* Gd2Ni8P [Amm2], (151) surface: r2SCAN surface energy 1.82 J/m²
* DyMgIn [P-62m], (11-21) surface: r2SCAN surface energy 1.11 J/m²
* (101) chalcopyrite ZnSnAs2 surface [I-42d, No. 122]: r2SCAN surface energy 0.66 J/m²
* (113) Mn2Fe5Al surface [P4/mmm, No. 123]: r2SCAN surface energy 2.36 J/m²
* (111) Lu6Ge4O17 surface [P2/c, No. 13]: r2SCAN surface energy 1.27 J/m²
* Gd3Pd4Zn4 [Immm], (001) surface: r2SCAN surface energy 1.17 J/m²
* (310) Ta2Be surface [I4/mcm, No. 140]: r2SCAN surface energy 2.95 J/m²
* (20-1) SrPd3P2 surface [C2/m, No. 12]: r2SCAN surface energy 0.94 J/m²
* (100) NbRh surface [P4/mmm, No. 123]: r2SCAN surface energy 2.60 J/m²
* (101) MnNiAs surface [Pnma, No. 62]: r2SCAN surface energy 1.04 J/m²
* (331) MgRh2Sb surface [Fm-3m, No. 225]: r2SCAN surface energy 0.94 J/m²
* MgBeTe2 [I-42d], (110) surface: r2SCAN+rVV10 surface energy 0.49 J/m²